Calculated properties

Within hybrid DFT (HSE06), Pt_In in zincblende InP (space group F-43m) (charge +1, spin 1, about Cs symmetry, nucleus: In with 4 P at 2.55 to 2.61 Å, 4.17 Å from the atom with the most spin) (remark: the ground state is unsure; the isotropic part lacks core polarization) is found to have a smallest-magnitude principal value of the ¹¹⁵In hyperfine tensor of 43.9 MHz, an intermediate-magnitude principal value of the ¹¹⁵In hyperfine tensor of 44.7 MHz and a largest-magnitude principal component of the indium-115 hyperfine interaction of 64.4 MHz. The In_Ga–Mg_Ga pair in beta-Ga₂O₃ (charge +1, spin 1, on the Ga site with 6 O at a mean 2.00 Å and the Ga site with 6 O at a mean 2.00 Å, about C1 symmetry, nucleus: In with 6 O at 2.07 to 2.20 Å, part of the defect, 3.66 Å from the atom with the most spin) was studied in hybrid DFT (HSE06) (remark: the isotropic part lacks core polarization), where its smallest-magnitude principal value of the ¹¹⁵In hyperfine tensor equals -3.00 MHz, its intermediate-magnitude principal value of the ¹¹⁵In hyperfine tensor equals -3.75 MHz and its largest-magnitude principal component of the indium-115 hyperfine interaction equals -4.01 MHz. The Ga_In–Oᵢ pair in bixbyite In₂O₃ (charge +1, spin 1/2, on the In site with 6 O at a mean 2.19 Å, about C1 symmetry, nucleus: In with 6 O at 2.13 to 2.24 Å, 4.7 Å from the atom with the most spin) was studied in hybrid DFT (HSE06) (remark: the isotropic part lacks core polarization), where its smallest-magnitude principal value of the ¹¹⁵In hyperfine tensor equals -5.97 MHz, its intermediate-magnitude principal value of the ¹¹⁵In hyperfine tensor equals -9.08 MHz and its largest-magnitude principal component of the indium-115 hyperfine interaction equals -9.34 MHz. Within hybrid DFT (HSE06), the V_O–V_O pair in ZnGaInO₄ (space group P2/m) (Ga and Zn ordered in rows, charge +1, spin 1/2, on the O site with 3 In and 1 Zn at a mean 2.12 Å and the O site with 3 In and 1 Zn at a mean 2.12 Å, about C2h symmetry, nucleus: In with 4 O at 2.17 to 2.26 Å, 3.3 Å from the atom with the most spin, mean of 2 alike) (remark: this charge is never the stable one; the isotropic part lacks core polarization) is found to have a smallest-magnitude principal value of the ¹¹⁵In hyperfine tensor of -257 MHz, an intermediate-magnitude principal value of the ¹¹⁵In hyperfine tensor of -346 MHz and a largest-magnitude principal component of the indium-115 hyperfine interaction of -351 MHz. Within hybrid DFT (HSE06), the In_Ge–N_Ge pair in Ge-I (at the measured lattice, charge -1, spin 1/2, about C3v symmetry, nucleus: In with 1 N at 2.32 Å and 3 Ge at 2.60 Å, part of the defect, 3.46 Å from the atom with the most spin) (remark: the cell is far too small for this state; sensitive to the k-mesh; rough, as it's sensitive to the k-mesh; the isotropic part lacks core polarization) is found to have a smallest-magnitude principal value of the ¹¹⁵In hyperfine tensor of -4.91 MHz, an intermediate-magnitude principal value of the ¹¹⁵In hyperfine tensor of -30.1 MHz and a largest-magnitude principal component of the indium-115 hyperfine interaction of -30.1 MHz.